According to PBEsol, substitutional tantalum on the niobium site (TaNb) in NbGaF6 (P312, No. 149) (1 of 6 replaced) (remark: doubtful) has a substitution energy of -0.75 eV.
According to PBEsol, substitutional silicon on the germanium site (SiGe) in Fe2Co5Ge (Pbam, No. 55) (1 of 4 replaced) has a substitution energy of -0.89 eV.
At the PBEsol level, substitutional zinc on the magnesium site (ZnMg) in MgAu5Ag2 (C2/m, No. 12) (1 of 4 replaced) shows a substitution energy of 1.12 eV.
At the SevenNet-l3i5 (machine-learned potential) level, Cd substituting for Nb in A15 Nb3Al (Pm-3n) (1 in 24) shows a substitution energy of 1.02 eV.